Simulation summary

## β-Ga2O3 (C2/m), Br on O's site, threefold (two octahedral Ga neighbors) O site, charge +1
r²SCAN results
on-site force constant of Br along the softest direction: 8.5 eV/Å²
on-site force constant of Br along the intermediate principal axis: 10.2 eV/Å²
on-site force constant of Br along the stiffest direction: 16.6 eV/Å²